crystal  space group  theory  result
Fe2CoPt3  P4/mmm  EAM (force field)  stiffness matrix element C44 91.05 GPa; Poisson's ratio (Voigt–Reuss–Hill average) 0.374
Cs5CuSb2  R-3m  SevenNet-0 (machine-learned potential)  stiffness matrix element C44 7.46 GPa; Poisson's ratio (Voigt–Reuss–Hill average) 0.299; polycrystalline longitudinal sound velocity 2.471 km/s; vt (polycrystal) 1.323 km/s; elastic Debye temperature θD 122.1 K
Ir4Ni  R-3m  PET-OMat-S (machine-learned potential)  stiffness matrix element C44 157.6 GPa; Poisson's ratio (Voigt–Reuss–Hill average) 0.252; polycrystalline longitudinal sound velocity 5.231 km/s; vt (polycrystal) 3.011 km/s; elastic Debye temperature θD 414.1 K
ilmenite-type ZnTiO3  R-3  rigid-ion Morse (force field)  stiffness matrix element C44 46.66 GPa; Poisson's ratio (Voigt–Reuss–Hill average) 0.309; polycrystalline longitudinal sound velocity 7.135 km/s; vt (polycrystal) 3.751 km/s; elastic Debye temperature θD 572.9 K
HfTaN  P4/nmm  MACE-MPA-0 (machine-learned potential)  stiffness matrix element C44 125.4 GPa; Poisson's ratio (Voigt–Reuss–Hill average) 0.305; polycrystalline longitudinal sound velocity 5.267 km/s; vt (polycrystal) 2.791 km/s; elastic Debye temperature θD 386.4 K
Ta5W4Al  P4/mmm  EAM (force field)  stiffness matrix element C44 100.3 GPa; Poisson's ratio (Voigt–Reuss–Hill average) 0.319; polycrystalline longitudinal sound velocity 4.397 km/s; vt (polycrystal) 2.266 km/s; elastic Debye temperature θD 293.4 K
TiCoGe  P63mc  PET-OMat-S (machine-learned potential)  stiffness matrix element C44 60.38 GPa; Poisson's ratio (Voigt–Reuss–Hill average) 0.321; polycrystalline longitudinal sound velocity 5.587 km/s; vt (polycrystal) 2.871 km/s; elastic Debye temperature θD 396.2 K
SbTeBr  P3m1  HSE06+D3  stiffness matrix element C44 7.18 GPa; Poisson's ratio (Voigt–Reuss–Hill average) 0.244
Y2ScAlO6  R-3  MACE-MPA-0 (machine-learned potential)  stiffness matrix element C44 58.97 GPa; Poisson's ratio (Voigt–Reuss–Hill average) 0.277; polycrystalline longitudinal sound velocity 7.035 km/s; vt (polycrystal) 3.908 km/s; elastic Debye temperature θD 571.0 K
HfIrCoIn  Imm2  DFT-PBEsol  stiffness matrix element C44 102.2 GPa; max. atomic spin moment ms 0.976 μB; Poisson's ratio (Voigt–Reuss–Hill average) 0.333; polycrystalline longitudinal sound velocity 4.514 km/s; vt (polycrystal) 2.259 km/s; elastic Debye temperature θD 300.3 K
cesium hexachloroosmate (Cs2OsCl6)  Fm-3m  DFT-PBEsol  stiffness matrix element C44 7.54 GPa; max. atomic spin moment ms 1.415 μB; Poisson's ratio (Voigt–Reuss–Hill average) 0.277; polycrystalline longitudinal sound velocity 2.184 km/s; vt (polycrystal) 1.212 km/s; elastic Debye temperature θD 130.9 K
SrRhGa3  I4mm  PET-MAD-S 1.6 (machine-learned potential)  stiffness matrix element C44 27.52 GPa; Poisson's ratio (Voigt–Reuss–Hill average) 0.345; polycrystalline longitudinal sound velocity 3.826 km/s; vt (polycrystal) 1.859 km/s; elastic Debye temperature θD 228.2 K